Calculated properties

Compound & Space group & Method & Volume [Å³/atom] \\
\hline
CoNbP & #62 & SevenNet-l3i5 (machine-learned potential) & 12.9 \\